Simulation summary

Compound  Symmetry  Method  Volume [Å³ per atom]
tetragonal BeCd4S5  #119  DFT-r2SCAN  22.9